DFT results

Calculations on electrons in MgHg2CdTe4 (space group I-42m) with r2SCAN + spin-orbit coupling (remark: The undoped crystal's own electrons and holes change the coefficient by 10 μV/K or more up to 10¹⁸ per cm³ at 900 K, and the second set's often at heavier doping and lower temperature too. Those values hang on the gap, and on giving electrons and holes the same relaxation time. r2SCAN usually makes a gap too narrow. HSE06 gives these bands a gap of 0.85 eV) yield a S (600 K, doping 1e+18 cm⁻³) of -252 μV K⁻¹ and a S (600 K, doping 1e+19 cm⁻³) of -104 μV K⁻¹. Calculations on negative charge carriers (e⁻) in ScPSe2S2 (space group P-1) with HSE06 + spin-orbit coupling yield a highest power factor normalised by the relaxation time at room temperature of 7.5 ×10¹⁰ W/(m K² s), a highest power factor normalised by the relaxation time at 600 K of 15 ×10¹⁰ W/(m K² s) and a highest power factor normalised by the relaxation time at 900 K of 22 ×10¹⁰ W/(m K² s).